Computed values

Formula  Case  Theory  Remark  Result
low-density non-crystalline InGaZnO<sub>4</sub> (mass density 4.75 g/cm³)  O atom (neighbours Ga at 1.88 Å (which has 3 O), Zn at 2.08 Å (4 O), In at 2.18 Å (5 O), In at 2.48 Å (6 O); 2.57 Å from the defect) at an O vacancy holding one H (charge +1; as H on metal; the missing O was bonded to 2 Ga and 1 Zn; nearest metals Ga at 1.7 Å, Ga at 1.9 Å, Zn at 2.3 Å, Ga at 3.6 Å and In at 3.8 Å)  LAK ΔSCF on r2SCAN geometries  not checked against measurements; a learned potential made the glass; without the cell's charged background, about 0.2 eV higher per unit of positive charge  O 1s chemical shift in binding energy, referenced to the average of all O sites in the defect-free film 0.57 eV
(101) face of alpha-cristobalite SiO<sub>2</sub> with 2.4 O-bound trimethylsilyl groups and 2.4 OH groups per square nanometre  O atom (in a molecule with no bond to the surface; bonded to H and C; donating an H bond to O) of intact adsorbed acetic acid, surface concentration Γ = 0.61 nm⁻²  PBEsol ΔSCF on r2SCAN+rVV10 geometries  not checked against measurements; one of several forms of this termination; at best metastable, as a reacted form is lower  O 1s binding energy shift relative to O bonded to H and C in gas-phase AcOH -1.61 eV